Computed values

Task: estimate the PBE+D3(BJ) result for Cu replacing Pd (Cu_{Pd}) in PdS₂ (Pbca, orthorhombic) (on 1 of 8 sublattice sites).
Answer: substitution energy 0.61 eV

Q: What does DFT (PBE) give for Sc replacing Ca (Sc_{Ca}) in CaIn₂ (P6₃/mmc, hexagonal) (on 1 of 12 sublattice sites)?
A: The substitution energy is 0.80 eV.

Task: estimate the DFT-LDA result for Sn replacing Pb (Sn_{Pb}) in PbSiGe₂ (R3m, rhombohedral) (on 1 of 7 sublattice sites).
Answer: substitution energy -0.43 eV

Q: What does DFT-LDA give for P replacing S (P_{S}) in B1 SrS (on 1 of 27 sublattice sites) (remark: doubtful: it includes the strain energy of another functional's geometry)?
A: The substitution energy is 4.03 eV.